DFT results

## Cs2RbIrO6 (Fm-3m)
LDA results
remark: doubtful: it includes the strain energy of another functional's geometry
energy of formation: -1.32 eV/atom

## Co2Pt7 (Fmmm)
HSE06 results
energy of formation: -0.35 eV/atom

## Hf4ZrN4 (I4/m)
r2SCAN+SOC results
energy of formation: -1.72 eV/atom

## Cr2PdTe6 (P-31m)
OFR2 results
remark: doubtful: it includes the strain energy of another functional's geometry
energy of formation: -0.29 eV/atom

## BaAgCl6 (C2/m)
PBEsol results
energy of formation: -1.08 eV/atom

## NbMo3Se7Te (P3m1)
LDA results
remark: doubtful: it includes the strain energy of another functional's geometry
energy of formation: -0.69 eV/atom

## TiTaCr (Imma)
LDA results
remark: doubtful: it includes the strain energy of another functional's geometry
energy of formation: 0.00 eV/atom

## K2GeI4 (I4/mmm)
PBEsol results
energy of formation: -1.12 eV/atom

## Al2PAs (R3m)
PET-OMAD-S (machine-learned potential) results
energy of formation: -0.49 eV/atom

## Ca2PbCl6 (P-31c)
rev-vdW-DF2 results
energy of formation: -2.15 eV/atom

## Y3RuTl3Ge2 (P-62m)
optB88-vdW results
energy of formation: -0.37 eV/atom

## Hf2ZrVO8 (P-42m)
r2SCAN results
energy of formation: -3.53 eV/atom

## RuRhNi2Cu8 (I4/mmm)
HSE06 results
remark: doubtful
energy of formation: 0.09 eV/atom

## Sn2HgSeTe2 (Imm2)
HSE06 results
energy of formation: -0.22 eV/atom

## potassium dititanate (C2/m)
SCAN+rVV10 results
energy of formation: -3.01 eV/atom

## Mg3Cd3Se5Te (P3m1)
PET-OMat-S (machine-learned potential) results
energy of formation: -0.90 eV/atom

## Ba2Pt2Au2BiAsP2 (P4mm)
PBEsol results
energy of formation: -0.75 eV/atom

## Nb3SnS6 (P6322)
BEEF-vdW results
energy of formation: -1.09 eV/atom

## Ta5Te2 (I4/mmm)
PET-OMat-S (machine-learned potential) results
remark: doubtful: it includes the strain energy of another functional's geometry
energy of formation: -0.18 eV/atom

## RbCuSe (P63/mmc)
LDA results
energy of formation: -0.67 eV/atom

## Ag2Ge3 (P63/mmc)
rVV10 results
energy of formation: 0.28 eV/atom

## Ga6N2P3As (Cm)
r2SCAN results
energy of formation: -0.37 eV/atom

## Tl2Al2SeS3 (C2/m)
PBEsol results
energy of formation: -0.77 eV/atom

## Hf3Co8Cu (R3m)
MACE-MPA-0 (machine-learned potential) results
energy of formation: -0.28 eV/atom

## ZnSnGePAs (P1)
SOGGA results
energy of formation: -0.03 eV/atom

## SnIr3O8 (Immm)
PBEsol results
energy of formation: -1.04 eV/atom

## CaAgGa3 (I-4m2)
HSE06 results
energy of formation: -0.37 eV/atom

## NbFeAs (P-62m)
PBEsol results
remark: not the ground state
energy of formation: -0.50 eV/atom

## Ba4GeBr10 (I4/m)
PET-OMat-S (machine-learned potential) results
energy of formation: -1.98 eV/atom

## NbRu2 (P63/mmc)
r2SCAN results
energy of formation: -0.12 eV/atom

## NaErTe2 (R-3m)
PBEsol results
energy of formation: -1.23 eV/atom

## MgAg2GeSe4 (I-42m)
PET-OMat-S (machine-learned potential) results
energy of formation: -0.45 eV/atom